Computed values

DFT-r2SCAN gives EuHfS3 (Pnma) a shortest Hf–S distance of 2.52 Å and a shortest Eu–S distance of 2.89 Å.
DFT-r2SCAN predicts that FeIr2Cu (R-3m) has a shear modulus G of 116 GPa, a Young's modulus of 302 GPa, a transverse contraction ratio of 0.30, a D_calc of 15.8 g/cm^3, a bulk modulus under hydrostatic loading of 249 GPa and a universal anisotropy index A^U of 0.65.
r2SCAN+U predicts that CdNiSnO4 (Imma) has a calculated direct band gap of 1.08 eV and a calculated Eg (with SOC) of 1.08 eV.
DFT-r2SCAN gives RbP4N7 (Pnma) an electron DOS effective mass of 1.5 m0, a conduction-band effective DOS at room temperature of 4.7e+19 cm⁻³, a splitting between the lowest and second-lowest conduction bands of 0.08 eV, a hole effective mass of 2.1 m0, a m*_DOS,h of 5.0 m0 and a NV (300 K) of 2.8e+20 cm⁻³.